First-principles data

## amorphous InGaZnO4 with a low mass density of 5.53 g cm⁻³, Ga atom (bonded to 4 O; 2.73 Å from the defect) at an O vacancy (charge +2; the missing O was bonded to 1 In, 1 Ga and 1 Zn; nearest metals Zn at 2.4 Å, In at 2.5 Å, Ga at 2.7 Å, Zn at 3.0 Å and In at 3.2 Å)
HSE06 on r2SCAN geometries results
remark: such values missed their lab check; a learned potential made the glass
C_Q (e²qQ/h) of ⁷¹Ga: 20.6 MHz